Calculated properties

| formula | symmetry | system | method | remark | result | measured |
|---|---|---|---|---|---|---|
| AuIn | P6$_3$/mmc | - | HSE06 | - | calculated energy gap 0.00 eV | AuIn (phase not stated): band gap = 0 eV (a metal, no gap) |
| MoW3 | Immm | - | HSE06 | - | E$_f$ 0.00 eV/atom | - |
| ZnCdSe$_2$ | R3m | 1/1 SL | PET-MAD-S 1.6 (machine-learned potential) | - | modulus of rigidity (Hill average) 20.11 GPa; Hill Young's modulus E$_H$ 53.55 GPa; polycrystalline Poisson's ratio ν (Hill average) 0.331; polycrystalline longitudinal elastic wave velocity v$_l$ 3.833 km s⁻¹; polycrystalline transverse sound velocity 1.925 km s⁻¹; Debye temperature (elastic) 217.8 K | - |
| MoPt$_2$Co | Cmcm | - | optB88-vdW | - | net spin moment 0.15 Bohr magnetons per atom | - |
| Ag$_2$ScAlO$_4$ | P2/m | 1/1 SL | r²SCAN | - | volume 12.4 Å³/atom | - |
| In$_2$SeS | Pmn2$_1$ | 2/2 SL | r²SCAN | - | density ρ 5.377 g/cm³; average distance from each atom to its closest neighbor 2.578 Å; a-axis length 4.048 Å; lattice constant b 9.580 Å; lattice parameter c 10.85 Å; average nearest-neighbor distance around S (CN = 3) 2.561 Å | - |
| W$_4$B$_3$C$_3$ | Amm2 | 1/1 SL | r²SCAN | doubtful: the cells may differ in a second way, such as a distortion that only some of them made, so their differences needn't come from the stated change | density ρ 11.80 g/cm³; lattice parameter c 26.06 Å; average nearest-neighbor distance around C (CN = 2) 1.786 Å | - |
| ScGaN$_2$ | Pmc2$_1$ | - | r2SCANh | - | calculated energy gap 3.59 eV | - |
| Sr$_2$Ca$_2$NiCo$_3$ | Pm | 2/2 SL | MACE-MPA-0 (machine-learned potential) | - | bulk modulus B$_0$ 35 GPa | - |
| Cu₂ScLaCa₂Se₆ | Pm, #6 | superlattice with 1/1 periodicity | HSE06 | - | volume 24.2 Å³/atom | - |
| Fe3C | P6322 | - | PBEsol | - | real refractive index (193 nm) 1.514 | - |
| V$_2$Cu$_2$AlIn | P4/nmm | 2/2 SL | OFR2 | - | density of states N(E) averaged over approximately E$_F$ ± 0.4 eV 0.558 states/eV per atom | - |
| PdPtB | P2/m | 2/2 SL | PBEsol | - | volume 12.7 Å³/atom | - |
| HfNbMn$_2$ | P4/mmm | - | PET-OMat-S (machine-learned potential) | - | modulus of rigidity (Hill average) 65.97 GPa; Hill Young's modulus E$_H$ 175.3 GPa; C$_{11}$ 318.3 GPa; C$_{12}$ 96.81 GPa; C$_{13}$ 96.92 GPa; C$_{33}$ 315.1 GPa | - |
| rock salt InAs | - | - | vdW-DF-cx | - | polycrystalline Poisson's ratio ν (Hill average) 0.319; polycrystalline longitudinal elastic wave velocity v$_l$ 3.932 km s⁻¹; polycrystalline transverse sound velocity 2.028 km s⁻¹; Debye temperature (elastic) 236.9 K | InAs (F-43m): Poisson's ratio = 0.3, longitudinal speed of sound = 4.2 km/s, transverse speed of sound = 2.35 km/s; InAs (zincblende, F-43m): Debye temperature = 250.9 K (0 K, calorimetric) |
| CdZnS$_2$ | R3m | - | r²SCAN | - | density ρ 4.485 g/cm³; average distance from each atom to its closest neighbor 2.386 Å; a-axis length 3.967 Å; lattice parameter c 19.71 Å; average nearest-neighbor distance around Zn (CN = 4) 2.378 Å | - |